Simulation summary

Zr3SiO (space group Cmcm) / WC / density of states within about 0.4 eV of the Fermi energy 0.454 states/eV per atom
SnGe3Si (space group Imm2), neutral silicon vacancy (VSi) (site 1 of 2), periodic cell with 30 atoms / DFT (r2SCAN) / density of states within about 0.4 eV of the Fermi energy 0.185 states/eV per atom
Mg2Ga (space group P31c) / OFR2 / density of states within about 0.4 eV of the Fermi energy 0.324 states/eV per atom
Sc6As5Te (space group C2/m), neutral tellurium antisite on the scandium site (TeSc) (site 2 of 2), periodic cell with 36 atoms / DFT (PBEsol) / density of states within about 0.4 eV of the Fermi energy 0.282 states/eV per atom
Co2PtCu5 (space group Cmmm), zinc-on-cobalt substitution (ZnCo) (next to 2 Co and 10 Cu), 1-in-8 replacement / hybrid DFT (HSE06) / density of states within about 0.4 eV of the Fermi energy 0.255 states/eV per atom / spin polarization near the Fermi level -14.75 % / largest atomic spin magnetic moment 2.422 μ_B
Ca2Pt3InAl4 (space group P-4m2), zinc-on-indium substitution (ZnIn), 1-in-4 replacement / BEEF-vdW / density of states within about 0.4 eV of the Fermi energy 0.486 states/eV per atom
Sr3Pd6Bi2Sb (space group P-3m1) / DFT (r2SCAN) / density of states within about 0.4 eV of the Fermi energy 0.319 states/eV per atom
MnFe4Co2 (space group R3m) / DFT (PBEsol) (remark: doubtful) / density of states within about 0.4 eV of the Fermi energy 1.452 states/eV per atom / spin polarization near the Fermi level -10.02 % / largest atomic spin magnetic moment 1.535 μ_B
A15 V3Ge (space group Pm-3n), rhodium-on-germanium substitution (Rh(Ge)), 1-in-8 replacement / hybrid DFT (HSE06) / density of states within about 0.4 eV of the Fermi energy 0.734 states/eV per atom
InB5P3As3 (space group Cm), neutral indium antisite on the arsenic site (InAs) (next to 2 B), periodic cell with 36 atoms / DFT-LDA / density of states within about 0.4 eV of the Fermi energy 0.046 states/eV per atom
MgMnSn (space group P4/nmm), indium-on-tin substitution (InSn), 1-in-8 replacement / DFT (PBEsol) / density of states within about 0.4 eV of the Fermi energy 0.659 states/eV per atom / spin polarization near the Fermi level -23.65 % / net μ_spin per cell 19.03 μ_B / largest atomic spin magnetic moment 2.586 μ_B
Mg4CuGa (space group C2/c), neutral magnesium self-interstitial (Mg(i)), periodic cell with 24 atoms / DFT (r2SCAN) / density of states within about 0.4 eV of the Fermi energy 0.331 states/eV per atom
BaAu3Si (space group I4mm), lithium-on-gold substitution (LiAu) (9-fold site), 1-in-15 replacement / hybrid DFT (HSE06) / density of states within about 0.4 eV of the Fermi energy 0.313 states/eV per atom
TaW7 (space group P-4m2), neutral tungsten vacancy (VW) (site 3 of 3), periodic cell with 32 atoms / DFT (PBEsol) / density of states within about 0.4 eV of the Fermi energy 0.598 states/eV per atom
SrPt3Si2 (space group P6/mmm), tin-on-silicon substitution (SnSi), 1-in-12 replacement / hybrid DFT (HSE06) / density of states within about 0.4 eV of the Fermi energy 0.398 states/eV per atom
Ba2Ir3O9 (space group I23) / DFT-LDA / density of states within about 0.4 eV of the Fermi energy 0.543 states/eV per atom